First-principles data

With PBEsol+D3, we obtain for Sn2Mg2P3As (space group No. 5) (remark: doubtful: it includes the strain energy of another functional's geometry) a heat of formation of -0.31 eV/atom.
Calculations on Pb2Zn6Se4Te3S (space group Fmm2) with WC (remark: doubtful: it includes the strain energy of another functional's geometry) yield a heat of formation of -0.38 eV/atom.
With HSE06, we obtain for SnCd2HgS4 (space group No. 65) (remark: doubtful: it includes the strain energy of another functional's geometry) a heat of formation of -0.37 eV/atom.
Calculations on LiHSe (space group No. 26) with PET-OMAD-S+D3(BJ) (machine-learned potential) yield a heat of formation of -0.63 eV/atom.
With PET-OMat-S (machine-learned potential), we obtain for FeAs (space group P63/mmc) (remark: not the ground state) a heat of formation of -0.14 eV/atom. Measurements on FeAs (westerveldite, Pnma) find a formation enthalpy of -0.2255 eV/atom (298.15 K).
Calculations on InCoFeHf (space group No. 216) with PET-OMat-S (machine-learned potential) yield a heat of formation of -0.18 eV/atom.
With MACE-MPA-0 (machine-learned potential), we obtain for In4S2SeTe3 (space group No. 44) a heat of formation of -0.24 eV/atom.
With MACE-MPA-0 (machine-learned potential), we obtain for MgCuAs (space group I41md) a heat of formation of -0.22 eV/atom.
With SevenNet-l3i5 (machine-learned potential), we obtain for Ga5Mn3 (space group No. 47) a heat of formation of -0.07 eV/atom.
With LDA, we obtain for Ag2Sb2MnS6 (space group C2/m) (remark: doubtful: it includes the strain energy of another functional's geometry) a heat of formation of -0.25 eV/atom.
Calculations on ZnMgLi2F6 (space group No. 123) with rev-vdW-DF2 yield a heat of formation of -2.83 eV/atom.
With MS0, we obtain for ZnSn2PbS4 (space group No. 25) (remark: doubtful: it includes the strain energy of another functional's geometry) a heat of formation of -0.35 eV/atom.
With r2SCAN+rVV10, we obtain for Cu2Ni (space group No. 63) (remark: doubtful: it includes the strain energy of another functional's geometry) a heat of formation of 0.04 eV/atom.
With PET-OMat-S (machine-learned potential), we obtain for As4SSe5 (space group No. 12) a heat of formation of -0.06 eV/atom.
With GGA-PBEsol, we obtain for In2ZnGeAs4 (space group No. 121) a heat of formation of -0.14 eV/atom.
Calculations on PbCdO3 (space group No. 148) with SevenNet-0 (machine-learned potential) yield a heat of formation of -0.99 eV/atom.
With LDA, we obtain for ZrTiSnS6 (space group P3m1) (remark: doubtful: it includes the strain energy of another functional's geometry) a heat of formation of -1.19 eV/atom.
With SCAN+rVV10, we obtain for NTe (space group No. 63) (remark: doubtful: it includes the strain energy of another functional's geometry) a heat of formation of 0.82 eV/atom.
Calculations on Ga2InSe3 (space group No. 12) with rev-vdW-DF2 yield a heat of formation of -0.50 eV/atom.
Calculations on Pt7Ta (space group No. 225) with MS2 (remark: doubtful: it includes the strain energy of another functional's geometry) yield a heat of formation of -0.32 eV/atom.
Calculations on In2Bi2Te3S3 (space group No. 6) with rVV10 yield a heat of formation of -0.36 eV/atom.
Calculations on Ga4Cu8Mn2TiSc (space group No. 139) with GGA-PBEsol yield a heat of formation of -0.16 eV/atom.
With MS2, we obtain for Ni3CoGe2Si2 (space group No. 38) (remark: doubtful: it includes the strain energy of another functional's geometry) a heat of formation of -0.28 eV/atom.
Calculations on MgLi2Si (space group No. 216) with RPA@r2SCAN yield a heat of formation of -0.27 eV/atom.
Calculations on Pd2ZrSb (space group No. 194) with PET-OMat-S (machine-learned potential) yield a heat of formation of -0.70 eV/atom.
Calculations on Sc6N (space group No. 162) with LDA (remark: doubtful: it includes the strain energy of another functional's geometry) yield a heat of formation of -0.63 eV/atom.
With BEEF-vdW, we obtain for Hg2Ca3AsP3 (space group No. 8) a heat of formation of -0.61 eV/atom.
With HSE06, we obtain for NiNb2O6 (space group P42/mnm) a heat of formation of -2.54 eV/atom.
With HSE06, we obtain for GaTiBr6 (space group No. 148) a heat of formation of -1.03 eV/atom.
Calculations on Co2TaY2 (space group No. 71) with BEEF-vdW yield a heat of formation of -0.16 eV/atom.
Calculations on Ge4SeTe3 (space group No. 8) with PET-MAD-S 1.6 (machine-learned potential) yield a heat of formation of -0.06 eV/atom.
Calculations on Ag2LiF4 (space group No. 227) with WC (remark: doubtful: it includes the strain energy of another functional's geometry) yield a heat of formation of -1.44 eV/atom.